DFT results

Within DFT (r2SCAN), an In atom (neighbours O at 2.14, 2.14, 2.19, 2.31 and 2.38 Å; H at 1.81 Å; nearest metal Zn at 3.17 Å; 1.81 Å from the defect) at interstitial H (charge -1; as H on metal; nearest metals In at 1.8 Å, In at 2.0 Å, In at 3.3 Å, Zn at 3.4 Å and Ga at 3.4 Å) in InGaZnO4 in a low-density amorphous state at 5.53 g/cm³ (remark: not checked against measurements; a learned potential made the glass; usually not the lowest form at this charge; without the cell's charged background, about 0.2 eV higher per unit of positive charge; with the core hole its sign may differ) is found to have an In 1s binding energy shift without final-state effects, relative to the In average in the defect-free film of 0.00 eV and an initial-state ΔBE(In 1s) vs. the same atom without the defect of -0.33 eV.